| Compound | Theory | Remark | Result |
|---|---|---|---|
| In2Se3-tet on PtTeS | r²SCAN+rVV10 with HSE06 band edges | unreliable, as it has next to no gap; this method failed a lab check: barrier for holes | valence band offset (PtTeS relative to In₂Se₃-tet) -0.834 eV |
| Ho/AlP (110) Schottky junction | r2SCAN meta-GGA | - | specific interfacial energy -1.18 J m⁻² |
| NiAl(110) on BP(110) (zinc blende structure) | r²SCAN+rVV10 | - | interfacial spacing d 1.94 angstrom |
| largely disordered PbPd on amorphous Al2O3 with 4.5 O/nm² between them | r²SCAN with HSE06 band edges | a learned potential made the glass; doubtful | φBp 3.077 eV |
| MgPSe3 on WSi2N4 | r²SCAN+rVV10 | - | Eb 15.43 meV Å⁻²; vdW gap width 3.422 angstrom; interface dipole (ID) 0.092 eV |
| hexagonal BN (0001) on a LiC (101) substrate | r²SCAN+rVV10 | - | work per unit area to separate the interface into two free surfaces 0.31 J m⁻²; shortest interatomic distance across the interface 2.46 angstrom; dipole-induced potential shift at the interface -0.18 eV |
| YGa₂/AlSb (001) Schottky junction | r2SCAN meta-GGA | - | specific interfacial energy 0.13 J m⁻² |
| Hg₀.₀₆₂₅Zn₀.₅Cd₀.₄₃₇₅Se/MgS₀.₅Se₀.₅ heterojunction grown on GaAs(110) | HSE06 + spin-orbit coupling | - | conduction band offset (MgS₀.₅Se₀.₅ relative to Hg₀.₀₆₂₅Zn₀.₅Cd₀.₄₃₇₅Se) 1.112 eV; valence band offset (Hg₀.₀₆₂₅Zn₀.₅Cd₀.₄₃₇₅Se relative to MgS₀.₅Se₀.₅) 1.205 eV; computed band gap of Hg₀.₀₆₂₅Zn₀.₅Cd₀.₄₃₇₅Se 1.526 eV; computed band gap of MgS₀.₅Se₀.₅ 3.843 eV |
| NiAl (110) on a Tl₂PtCl₆ (110) substrate | r²SCAN+rVV10 | this method failed a lab check: work of separation | work per unit area to separate the interface into two free surfaces 0.44 J m⁻² |
| Si-terminated X1 oxyorthosilicate-type La₂SiO₅ (010) covered by CuPd (110) | r²SCAN+rVV10 with HSE06 band edges | - | φBn 2.58 eV |
| Ca₀.₅Pb₀.₅Zr₀.₅Sn₀.₅O₃/Ba₀.₅Pb₀.₅TiO₃ heterojunction grown on NdScO₃(001) | a dielectric-dependent hybrid + spin-orbit coupling | - | valence band offset (Ca₀.₅Pb₀.₅Zr₀.₅Sn₀.₅O₃ relative to Ba₀.₅Pb₀.₅TiO₃) 0.137 eV; computed band gap of Ca₀.₅Pb₀.₅Zr₀.₅Sn₀.₅O₃ 4.412 eV; computed band gap of Ba₀.₅Pb₀.₅TiO₃ 2.615 eV |
| Sr₂GeSe₄ (010)/Ta₃N₅ (001) heterostructure | r²SCAN+rVV10 with HSE06 band edges | - | valence band offset (Sr₂GeSe₄ relative to Ta₃N₅) -0.30 eV; conduction band offset (Sr₂GeSe₄ relative to Ta₃N₅) 0.10 eV |
| amorphous Ta₀.₉Si₀.₁O₂.₄₅ deposited on 4H-SiC | dielectric-dependent PBE0 | a learned potential made the glass | computed gate dielectric bandgap 5.788 eV |
| cubic HfO₂ (110) on a ZnSnF₆ (011̄2) substrate | r²SCAN+rVV10 | - | work per unit area to separate the interface into two free surfaces 1.28 J m⁻²; shortest interatomic distance across the interface 1.86 angstrom; dipole-induced potential shift at the interface -2.38 eV |
| amorphous Zr₀.₈Sc₀.₂O₁.₉ deposited on GaN | r²SCAN with hybrid band edges | a learned potential made the glass | valence band offset (GaN relative to Zr₀.₈Sc₀.₂O₁.₉) 1.038 eV |
| P-3m1 Ag2F(01-11) on Fm-3m HfO2(111) | r²SCAN+rVV10 | this method failed a lab check: work of separation | work per unit area to separate the interface into two free surfaces 1.17 J m⁻² |